DFT results

Within r2SCAN ΔSCF on r2SCAN+rVV10 geometries, a C atom (in C3H9Si; bonded to 3 H and Si; C-Si 1.86 Å; one of 2 alike) of the adsorbed product of the step SiMe3(NMe2) → SiMe3* + NMe2* on clean GaN(101̄0) (adsorbed at an areal density of 1.01/nm²) (remark: not checked against measurements; the product may have lower forms) is found to have a XPS chemical shift of C 1s with respect to C bonded to 3 H and one Si in gaseous (dimethylamino)trimethylsilane of -1.08 eV, an initial-state C 1s CLS (ref.: C bonded to 3 H and Si in gas-phase DMATMS) of 0.25 eV and a relaxation contribution to the C 1s XPS chemical shift (referenced to C with 3 H and one Si as bonded neighbors in TMSDMA vapor) of -1.33 eV. Within DFT-PBEsol, diffusion of the Si self-interstitial along the (112)[1-10] symmetric tilt grain boundary in C11b WSi2 (remark: not checked against measurements) is found to have a migration energy along [11̄0] of 1.67 eV, a migration energy along [111̄] of 1.20 eV, an excess migration barrier over bulk for the easiest direction of 0.77 eV and a migration barrier in the easiest direction minus the bulk's, plus the segregation energy of -4.21 eV. a 2-atom Sb cluster on bare NiSi(010), in the setting Pnma, whose b is the shortest axis (lowest form found, including any reaction with the surface) was studied in r2SCAN+rVV10 (remark: this method missed its lab check; may include a change of the surface itself; it reacts with the surface, and a lower structure may well be missing; the thin slab distorts; the surface is metastable, as it has a lower form), where its Eb/n relative to isolated adatoms (positive = attractive) equals 0.01 eV and its energy released per atom on forming the adsorbed cluster from free gas-phase atoms (positive if exothermic) equals 3.84 eV. (cyclopentadienyl)tris(dimethylamido)hafnium adsorbed on a full inhibitor layer of trimethoxy(propyl)silane (bound by Si(nPr)(OMe)3 + H* → SiC5H13O2* + CH4O; 2.8 per nm²), less one molecule per cell, on OH-terminated amorphous SiO₂ (4.1 OH nm⁻²) (surface cell area 1.45 nm²) was studied in transition-state theory on r2SCAN+rVV10 (remark: not checked against measurements; one patch of a glass that a learned potential made; the adsorbed precursor has a lower state, perhaps behind a barrier; the slab has a lower form; with estimated vibrations), where its activation energy for molecular desorption from the Arrhenius equation at 250 °C equals 0.81 eV, its log10 of the desorption prefactor of the molecularly adsorbed species in s⁻¹ at 250 °C equals 19.1, its log10 of the molecular desorption rate constant in s⁻¹ at 150 °C equals 9.4, its log10 of the molecular desorption rate constant in s⁻¹ at 250 °C equals 11.3 and its log10 of the molecular desorption rate constant in s⁻¹ at 350 °C equals 12.5. the gas-phase dissociative ionization e⁻ + HfCl3(StBu) → HfCl3⁺ + StBu + 2 e⁻ was studied in PBE0-D3(BJ)//ωB97X-D3(BJ) (remark: not checked against measurements), where its thermodynamic energy threshold E_thr at 0 K equals 11.68 eV. m-Hf₀.₅Zr₀.₅O₂ (space group P21/c) with substitutional Al at 3.12% and Sc at 3.12% of cation sites plus charge-compensating vacancies at 1.56% of O sites (zero stress, one Hf₁₅Zr₁₅AlScO₆₃ special quasirandom structure (SQS)) was studied in r2SCAN+rVV10, where its angle between the a and c axes of the monoclinic cell (β) equals 99.5 deg and its cell volume normalised by the number of cation sites equals 34.42 Å^3. Within hybrid DFT (HSE06), missing N atom near the interface of a Si₂N₂O film on Si(001) (3.2 Å deep in the a-Si₂N₂O layer measured from interface 2, bonded to 3 Si) (remark: one site in one model) is found to have a net spin magnetic moment in charge state 0 of 1 μ_B, a R_min(Si-Si) across the vacancy (charge 0) of 2.50 Å and a largest Hirshfeld atomic magnetic moment, on Si, in charge state 0 of 0.45 μ_B. a C vacancy near the interface of SiO2 on 4H-SiC(11-20) (interface 1, 3.8 Å deep in SiC (4H polytype), site with Si coordination number 4) was studied in hybrid DFT (HSE06) (remark: one site in one model), where its net spin magnetic moment in charge state -1 equals 1 μ_B, its R_min(Si-Si) across the vacancy (charge -1) equals 2.53 Å and its largest Hirshfeld atomic magnetic moment, on Si, in charge state -1 equals 0.20 μ_B. The Mgᵢ defect in 2H-tungsten(IV) sulfide was studied in DD-RSH-CAM (remark: a further charge may be stable; a lower state may be missing; this method missed its lab check), where its most positive thermodynamically stable charge state equals 2 e and its lower limit of the stable charge states equals 0.00 e. Within r2SCAN+rVV10, a gain peak (mostly the Si-H stretch of SiH bonded to three Si) in the infrared difference spectrum (after less before, reacting groups only, field normal to the surface, 20 cm-1 line width) of the step SiH2Cl2(g) → SiHCl2* + H* (at the two atoms of one dimer (bare Si and bare Si)) on clean Si(001)-2×1 (2.4 nm² cell) (remark: not checked against measurements; this method's intensities are noisy on Si and Ge, and weak ones by twofold or more; the product may have lower forms) is found to have an IR intensity gain per cell, expressed as a single line of equal peak height of 7.5 km/mol. Within r2SCAN ΔSCF on r2SCAN+rVV10 geometries, a C atom (in C2H5; bonded to 3 H and C) of reacted AlEt3 (split into C4H10Al (on O) and C2H5 (on Ga)) on bare amorphous InGaZnO4 (coverage 0.86 per nm²) (remark: not checked against measurements; one small patch, and a learned potential made the glass; other products may be lower) is found to have an EB(C 1s) − EB(C 1s of C bonded to 3 H and C in gaseous AlEt3) of 0.27 eV, an initial-state part of the C 1s shift (relative to C bonded to 3 H and C in gaseous AlEt3) of 1.34 eV and a final-state (screening) part of the C 1s shift (relative to C bonded to 3 H and C in gaseous AlEt3) of -1.07 eV. Within rev-vdW-DF2 on r2SCAN+rVV10 geometries, one NO molecule in phosphosilicate glass with one P to eight Si (modelled as Si32P4O74) (at one cell's lowest site, centred 3.29 Å from the nearest atom of the undisturbed glass, closest contact O to O 3.08 Å) (remark: not checked against measurements; the glass is a bond-switching model; the search can miss sites where the gas takes an electron or reacts) is found to have a binding energy of the dissolved species in the host (free gas as zero, negative if bound) of -0.31 eV.